{"formula": "Si0.5Ge0.5(100)-(2×1) slab with one Cl adsorbed on each atom of the surface dimers", "case": "in-plane cell area 1.22 nm²", "xc": "HSE06-D3(BJ)//r2SCAN+rVV10", "remark": "one random arrangement of the alloy", "highest occupied level of the slab (relative to vacuum) [eV]": -6.61, "lowest unoccupied level of the slab (relative to vacuum) [eV]": -4.71}
{"formula": "HNMe2 adsorbed on bare AlN(10-10)", "case": "coverage 1.08 per nm², intact", "xc": "rev-vdW-DF2//r2SCAN+rVV10", "remark": "not checked against measurements", "adsorption energy (negative if bound) [eV]": -2.11}
{"formula": "wet-etch step in which aqueous F⁻ breaks the In-O bond of the In2O3 cluster model In(OH)F(H2O)-OIn(OH)2(H2O)", "case": "explicit solvation by 3 further H2O, 1 mol dm⁻³ etchant, mechanism in which the metal first coordinates the new ligand", "xc": "r2SCAN-D4/SMD//B3LYP-D4", "remark": "this method missed its lab check; the change with temperature is unreliable; rough, as its top isn't a saddle; the metal has fewer neighbors than in many solids, so may react far more easily than its film; the metal may hold too few waters; ωB97M-V's barriers on metals are below measured ones; forms with a further bridge, which can be much lower, were left out", "log10 of the Eyring rate per bond in s⁻¹ (80 °C, 1 mol/L of etchant)": 7.6}
{"formula": "C + Mo system (two neutral atoms in free space)", "case": "energetically lowest electronic state obtained", "xc": "scalar-relativistic r2SCAN", "energy of the next electron configuration found above the lowest (0.7 Å apart) [eV]": 0.15, "energy of the next electron configuration found above the lowest (0.8 Å apart) [eV]": 0.05, "energy of the next electron configuration found above the lowest (0.9 Å apart) [eV]": 0.33, "energy of the next electron configuration found above the lowest (1 Å apart) [eV]": 0.83, "energy of the next electron configuration found above the lowest (1.1 Å apart) [eV]": 0.81, "energy of the next electron configuration found above the lowest (1.2 Å apart) [eV]": 0.72}